## CdSnSiGeO7 in P1
r2SCAN meta-GGA results
remark: doubtful: it includes the strain energy of another functional's geometry
ΔH_mix relative to CdSnGe2O7 (C2) and CdSnSi2O7 (C2): 2.306 meV/atom